Compound; Space group; Case; Method; Remark; Result
tetragonal Pd3RhCa2Ge4; P-4m2, no. 115; Li_Pd center (5-fold site), 8.33% Li-doped; vdW-DF3-opt1; -; DOS within ~0.4 eV of EF 0.441 states/eV per atom
hexagonal ZnNi6Mn; P-6m2, no. 187; V_Ni^× center (site 1 of 2), 24 atoms/cell; HSE12s; -; "DOS within ~0.4 eV of EF 0.271 states/eV per atom; spin polarization ratio near the Fermi energy -11.13 %; total magnetic moment per cell 28.83 Bohr magnetons; largest local magnetic moment (spin contribution) 4.272 Bohr magnetons"
rhombohedral Ni9ZrMg2; R-3m, no. 166; Ta_Zr center, 1 in every 4 substituted; r²SCAN; -; DOS within ~0.4 eV of EF 0.878 states/eV per atom
A15 IrNb3; -; Pb_Ir center, 1 in every 8 substituted; vdW-DF3-opt2; -; DOS within ~0.4 eV of EF 0.853 states/eV per atom
tetragonal Ru2SrP2; I4/mmm, no. 139; Ir_Ru center, 1 in every 10 substituted; r²SCAN; -; DOS within ~0.4 eV of EF 0.311 states/eV per atom
monoclinic Y6As5S; C2/m, no. 12; V_Y^× center (site 1 of 2), 36 atoms/cell; HSE; -; DOS within ~0.4 eV of EF 0.081 states/eV per atom
Pt2ZnGa2; P-3m1; Ag substituting for Zn, 1 in 6; optB86b-vdW; -; DOS within ~0.4 eV of EF 0.325 states/eV per atom
tetragonal IrMoO6; P4/mnc, no. 128; Pt_Ir center, 1 in every 4 substituted; HISS; doubtful: the cell isn't fully relaxed; DOS within ~0.4 eV of EF 0.106 states/eV per atom
hexagonal Rh3W; P63/mmc, no. 194; -; WC; -; DOS within ~0.4 eV of EF 0.717 states/eV per atom
Mg4PtSi2; R-3m; -; DFT-LDA; -; DOS within ~0.4 eV of EF 0.349 states/eV per atom
cubic Al7Cr; Fm-3m, no. 225; Cr_Al^× center (next to 12 Al), 32 atoms/cell; MS1; -; "DOS within ~0.4 eV of EF 0.389 states/eV per atom; spin polarization ratio near the Fermi energy 3.36 %; largest local magnetic moment (spin contribution) 3.289 Bohr magnetons"
tetragonal InMg4Sr2Ge3; P-4m2, no. 115; V_Ge^× center (4-fold site), 30 atoms/cell; r2SCAN+D3(BJ); -; DOS within ~0.4 eV of EF 0.247 states/eV per atom